DFT results

1. Al₃Y₉S₂O in P-3m1: AM05 near-Fermi-level density of states (DOS, window half-width ≈ 0.4 eV) 0.613 states/eV per atom
2. PtRu₃GeSi₃ in P4mm, (110) surface plane, t_film = 10.6 Å: SG4 (remark: doubtful) near-Fermi-level density of states (DOS, window half-width ≈ 0.2 eV) 0.326 states/eV per atom
3. La4Sc in I4/mmm, (110) surface, 10.2 Å film: DFT-HSE06 (remark: doubtful: it includes the strain energy of another functional's geometry) specific surface energy 0.79 J/m²
4. Sn₂Zn₂SrBa in P-3m1, (11-20) surface plane, t_film = 4.6 Å: DFT-r2SCAN E_vac − E_CBM 2.74 eV
5. MgPt9Al2 in P4/mmm, neutral Al vacancy, 48-atom cell: DFT-r2SCAN mean outward displacement of first-shell atoms from the defect site -0.012 Å, maximum atomic displacement in the host lattice 0.056 Å
6. Zn4C4PN7 in P1: DFT-HSE06 crystallographic density D_x 3.121 g/cm³, mean nearest-neighbour distance 1.442 Å, lattice parameter a 5.378 Å, b-axis lattice constant 6.826 Å, lattice parameter c 7.295 Å, mean N NN distance 1.219 Å
7. CoCrAs2 in Pmn21, (100) surface, 10.4 Å film: DFT-r2SCAN magnetic moment 0.85 μB/atom
8. PtNiCu2Al6 in Cm, Ir substituting for Pt, 1 in 4: DFT-r2SCAN energy of substitution -0.02 eV
9. BiSbOS₂ in Cmme, arsenic-on-sulfur substitution (AsS) (4-fold site), substituted fraction x = 1/12: rVV10 (remark: doubtful) net spin magnetization integrated over the cell 0.226 Bohr magnetons, largest single-site spin moment (m_max) 0.058 Bohr magnetons
10. NaBaHgSb in F-43m: DFT-r2SCAN lattice parameter a 8.051 Å
11. NbNaK₂O₄ in I-4, (100) surface plane, t_film = 8.6 Å: DFT-r2SCAN VBM depth below vacuum 4.74 eV
12. HfCu₂As₂ in P-3m1, silicon-on-arsenic substitution (SiAs), substituted fraction x = 1/18: DFT-PBEsol near-Fermi-level density of states (DOS, window half-width ≈ 0.4 eV) 0.188 states/eV per atom
13. AlZn₇ in I4/mmm, (100) surface plane, t_film = 7.7 Å: r²SCAN+D3(BJ) theoretical band gap 0.00 eV
14. NaK₇O₄ in Imm2: DFT-HSE06 crystallographic density D_x 2.030 g/cm³, mean nearest-neighbour distance 2.535 Å, lattice parameter a 8.230 Å, b-axis lattice constant 8.664 Å, lattice parameter c 8.274 Å, average nearest-neighbor distance around K (CN = 3) 2.652 Å
15. orthorhombic Al₆Mn, gold-on-manganese substitution (AuMn), substituted fraction x = 1/4: AM05 (remark: doubtful: it includes the strain energy of another functional's geometry) energy of substitution 0.97 eV
16. PuRuB4 in Cmmm, Hf substituting for Pu, 1 in 4: DFT (LDA) (remark: not the ground state; doubtful: it includes the strain energy of another functional's geometry) energy of substitution -0.30 eV
17. AgZrHfMg in P4mm, (110) surface plane, t_film = 4.5 Å: MACE-MPA-0 (machine-learned potential) specific surface energy 1.27 J/m²
18. tetragonal TiPbO₃ in P4mm, arsenic-on-titanium substitution (AsTi), substituted fraction x = 1/8: DFT-PBEsol theoretical largest eigenvalue gap in the neighborhood of the Fermi level 0.832 eV, theoretical gap between the highest occupied and lowest unoccupied levels 0.208 eV
19. Zn₂CdMg₂O₅ in I-4m2: DFT-r2SCAN lattice parameter a 3.290 Å, lattice parameter c 23.29 Å
20. RbTlI2 in R3m, (11-20) surface, 14.7 Å film: vdW-DF-cx E_vac − E_CBM 2.35 eV
21. Zn₂AuCa in Cmcm, (010) surface plane, t_film = 9.9 Å: DFT-HSE06 theoretical band gap 0.00 eV
22. W₈NbTa₃ in P3m1: r²SCAN+rVV10 near-Fermi-level density of states (DOS, window half-width ≈ 0.4 eV) 0.480 states/eV per atom
23. ScIn3Ga4N8 in Pm, As substituting for N (site 8 of 8), 1 in 16: DFT-r2SCAN energy of substitution 1.31 eV
24. Zr₄HfC₅ in I4/mmm, neutral carbon vacancy defect (VC) (next to 4 Hf and 2 Zr), 50-atom supercell, referenced to the pure elements: DFT-HSE06 (remark: doubtful: it includes the strain energy of another functional's geometry) formation enthalpy 0.96 eV